Simulation summary

MoMn (Cmmm), (010) surface, 10.6 Å film by PBEsol (remark: doubtful) -> electronic DOS in a window of about ±0.2 eV centered on the Fermi energy 1.168 states/eV per atom, spin polarisation near the Fermi level 26.71 %, max. atomic spin moment ms 1.960 Bohr magnetons
TaMoGe2Si2 (100) surface (#12), 4.1 Å thick layer by PBE -> electronic DOS in a window of about ±0.2 eV centered on the Fermi energy 0.789 states/eV per atom
Ti3Pt3Ge2Si (100) surface (#119), 6.3 Å thick layer by PBE -> ⟨dNN⟩ 2.515 Å, slab thickness d between the centres of the outermost atoms 4.557 Å, shortest interatomic distance 2.430 Å
AlBN2 (Cm), (010) surface, 6.7 Å film by r²SCAN -> electron affinity (EA) 2.7 eV